Calculated properties

We ran MACE-MPA-0 (machine-learned potential) on CoNiTi2O6 (R3) (+1.5% uniaxial strain along [0001]) and found that its strain-induced change in total energy is 1.558 meV/atom and its σ (uniaxial, tension positive) is 3.216 GPa.